Computed values

SrMgZnGe2 [I-4m2, #119] | mBEEF | density of states N(E) averaged over approximately E_F ± 0.4 eV: 0.281 states/eV per atom
1T-hafnium(IV) sulfide [P-3m1, #164], manganese replacing hafnium, 1-in-9 replacement | DFT-HSE06 (remark: doubtful: it includes the strain energy of another functional's geometry) | ΔE_sub: 4.1 eV
Fr3OI [P63/mmc] | LDA (VWN) | average electron effective mass: 0.24 mₑ
MgY8S4 [C2/m], neutral C interstitial, 26-atom cell, from the pure elements | r2SCAN+D3(BJ) | ΔE_f: -1.2 eV
Mg3Y4Ir [P4/mmm, #123], lutetium replacing yttrium (14-fold site), 1-in-16 replacement | DFT-HSE06 | ΔE_sub: 0.1 eV
LaAlGeO5 [C2/c, #15], nitrogen replacing oxygen (3-fold site), 1-in-20 replacement | r2SCAN+D3(BJ) | total spin magnetic moment of the cell: 1 μB | largest on-site spin moment: 0.661 μB
Ag3Cu7 [P4mm] | DFT-r2SCAN | V/N: 13 Å3/atom
Cr2Ir2C [C2/m] | DFT-PBEsol | V/N: 11 Å3/atom
silicon monophosphide [R3m, #160], sheet, 1 monolayer | CHGNet 0.3.0+D3(BJ) (machine-learned potential) | cleavage energy E_cl: 0.3 J m⁻²
GaAl4Sb5(100) surface [I-4m2, #119], film thickness 4.4 Å | HSE03 | ionization energy: 5.4 eV
AgInTiS3(010) surface [Cmcm, #63], film thickness 15.1 Å | DFT-r2SCAN | E_vac − E_CBM: 4.4 eV
In2PBi [I-42d, #122], neutral indium vacancy, cell size N_atoms = 32 | BEEF-vdW | computed energy separation between the highest filled and lowest empty states: 0.000 eV
Ni6CuGe [P-6m2, #187], platinum replacing nickel (site 1 of 2), 1-in-18 replacement | DFT-r2SCAN | density of states N(E) averaged over approximately E_F ± 0.4 eV: 0.932 states/eV per atom | degree of spin polarisation around E_F: -51.65 % | total spin magnetic moment of the cell: 7.048 μB | largest on-site spin moment: 0.505 μB
Fr5Br2I3 [C2/m, #12] | PET-MAD-S 1.6+D3(BJ) (machine-learned potential) | min. optical phonon freq. at Γ (imag. as negative): 22.54 cm-1
Sc3In2Al [P4/mmm] | DFT (LDA) | density of states N(E) averaged over approximately E_F ± 0.4 eV: 0.804 states/eV per atom
CaSn2Te3 [P-3m1] | DFT-HSE06 | a: 4.513 Å | c: 11.11 Å | calculated density: 5.597 g/cm3 | nearest-neighbor distance averaged over all atoms: 3.191 Å | shortest nearest-neighbor distance: 3.184 Å
AgAlO2 [P63/mmc] | HSE03 | computed largest gap near E_F: 2.647 eV | computed energy separation between the highest filled and lowest empty states: 2.647 eV [experimental value: AgAlO2 (β, cristobalite type): band gap = 2.83 eV]
Y2PtAl6Ge4 [R-3m, #166] | DFT-PBEsol | density of states N(E) averaged over approximately E_F ± 0.4 eV: 0.240 states/eV per atom
plutonium monosulphide [Fm-3m, #225], selenium replacing sulfur, 1-in-16 replacement | DFT (LDA) | density of states N(E) averaged over approximately E_F ± 0.4 eV: 2.809 states/eV per atom | degree of spin polarisation around E_F: 86.18 % | total spin magnetic moment of the cell: 86.93 μB | largest on-site spin moment: 4.785 μB
Zr4AuGe [P4/mcc, #124], bismuth replacing germanium, 1-in-4 replacement | DFT-HSE06 | density of states N(E) averaged over approximately E_F ± 0.4 eV: 0.642 states/eV per atom
SrMgPdSi2 [I-4m2], (100) surface, 8.5 Å film | r2SCAN+rVV10 | computed energy gap: 0.0 eV
InAlBP3(11-20) surface [P3m1, #156], film thickness 5.6 Å | DFT (LDA) | E_vac − E_CBM: 4.6 eV
Hf3NbPt4Ge4 [Pm] | MACE-MPA-0 (machine-learned potential) | bulk modulus: 193 GPa
CaCuIn(10-10) surface [P-62m, #189], film thickness 12.7 Å | r2SCAN+SOC (remark: doubtful: it includes the strain energy of another functional's geometry) | γ_surf: 0.9 J m⁻²